First-principles data

At the r2SCAN shifted to the HSE06 gap level, Co1 Cr4 Mn1 S8 (F4̄3m, no. 216) shows a direct optical absorption coefficient α at λ = 589 nm of 0.00 per μm and a photovoltaic efficiency limit of a 0.5 μm film from direct optical transitions of 13.3 %.
At the r2SCAN shifted to the HSE06 gap level, ScAuPb (F-43m) shows a direct optical absorption coefficient α at λ = 589 nm of 63 per μm and a photovoltaic efficiency limit of a 0.5 μm film from direct optical transitions of 1.3 %.
At the r2SCAN shifted to the HSE06 gap level, C3 Y4 (I4̄3d, no. 220) shows a direct optical absorption coefficient α at λ = 589 nm of 15 per μm and a photovoltaic efficiency limit of a 0.5 μm film from direct optical transitions of 33.0 %.
At the r2SCAN+U shifted to the HSE06 gap level, Fe4O4(AsO4)3 (P-43m) shows a direct optical absorption coefficient α at λ = 589 nm of 1.3 per μm and a photovoltaic efficiency limit of a 0.5 μm film from direct optical transitions of 21.1 %.
According to r2SCAN shifted to the HSE06 gap, pyrochlore calcium pyroantimonate has a direct optical absorption coefficient α at λ = 589 nm of 1.1 per μm and a photovoltaic efficiency limit of a 0.5 μm film from direct optical transitions of 21.3 %.
At the r2SCAN+U shifted to the HSE06 gap level, SrCr3Ti4O12 (Im-3) shows a direct optical absorption coefficient α at λ = 589 nm of 1.8 per μm and a photovoltaic efficiency limit of a 0.5 μm film from direct optical transitions of 17.2 %.
At the r2SCAN+rVV10 shifted to the HSE06 gap level, K1 Na2 Sb1 (Fm3̄m, no. 225) shows a direct optical absorption coefficient α at λ = 589 nm of 4.9 per μm and a photovoltaic efficiency limit of a 0.5 μm film from direct optical transitions of 29.7 %.
At the r2SCAN shifted to the HSE06 gap level, PmRhTe (F-43m) shows a direct optical absorption coefficient α at λ = 589 nm of 21 per μm and a photovoltaic efficiency limit of a 0.5 μm film from direct optical transitions of 31.0 %.
According to r2SCAN+U+rVV10 shifted to the HSE06 gap, Fr2MoCl6 (Fm-3m) has a direct optical absorption coefficient α at λ = 589 nm of 0.00 per μm and a photovoltaic efficiency limit of a 0.5 μm film from direct optical transitions of 15.8 %.
At the r2SCAN shifted to the HSE06 gap with spin–orbit coupling level, FrHgF3 (Pm-3m) shows a direct optical absorption coefficient α at λ = 589 nm of 0.00 per μm and a photovoltaic efficiency limit of a 0.5 μm film from direct optical transitions of 0.0 %.
According to r2SCAN shifted to the HSE06 gap, cubic dicalcium silicide has a direct optical absorption coefficient α at λ = 589 nm of 20 per μm and a photovoltaic efficiency limit of a 0.5 μm film from direct optical transitions of 30.1 %.
According to r2SCAN shifted to the HSE06 gap, Mn1 Se4 Zn3 (P4̄3m, no. 215) has a direct optical absorption coefficient α at λ = 589 nm of 0.00 per μm and a photovoltaic efficiency limit of a 0.5 μm film from direct optical transitions of 12.5 %.
At the r2SCAN shifted to the HSE06 gap level, As4 Ni3 Zr3 (I4̄3d, no. 220) shows a direct optical absorption coefficient α at λ = 589 nm of 63 per μm and a photovoltaic efficiency limit of a 0.5 μm film from direct optical transitions of 27.0 %.
According to r2SCAN+rVV10 shifted to the HSE06 gap, Fr2 I6 Sn1 (Fm3̄m, no. 225) has a direct optical absorption coefficient α at λ = 589 nm of 6.8 per μm and a photovoltaic efficiency limit of a 0.5 μm film from direct optical transitions of 18.4 %.
At the r2SCAN+U shifted to the HSE06 gap level, quadruple perovskite DyCu₃Fe₄O₁₂ (Im3̄, no. 204) shows a direct optical absorption coefficient α at λ = 589 nm of 3.3 per μm and a photovoltaic efficiency limit of a 0.5 μm film from direct optical transitions of 21.3 %.
At the r2SCAN shifted to the HSE06 gap level, Al1 Ir1 Ni1 Zr1 (F4̄3m, no. 216) shows a direct optical absorption coefficient α at λ = 589 nm of 100 per μm and a photovoltaic efficiency limit of a 0.5 μm film from direct optical transitions of 26.3 %.